formula; space group; system; functional; near-Fermi-level density of states (DOS, window half-width ≈ 0.4 eV) [states/eV per atom]; strain energy per atom [meV per atom]; half-trace of the in-plane stress tensor (compression negative) [GPa]
Hf9W4S; P63/mmc; -2% biaxial strain in the (0001) plane; PBEsol; 0.843; 9.917; -3.942